Simulation summary

An In atom (neighbours O at 2.12, 2.14, 2.16, 2.16, 2.25 and 2.33 Å; nearest metal Ga at 3.08 Å; 4.63 Å from the defect) at an O vacancy (charge +1; the missing O was bonded to 1 In, 1 Ga and 1 Zn; nearest metals Ga at 1.7 Å, In at 2.2 Å, Zn at 3.0 Å, Zn at 3.4 Å and Zn at 3.8 Å) in amorphous InGaZnO$_4$ with a low mass density of 5.24 g cm⁻³ was studied in LAK on r²SCAN geometries (remark: a learned potential made the glass; this form is never the stable one in HSE06), where its net s spin on the atom (in its PAW sphere) equals -0.001 electrons, its net p spin on the atom (in its PAW sphere) equals -0.001 electrons and its net d spin on the atom (in its PAW sphere) equals 0.000 electrons.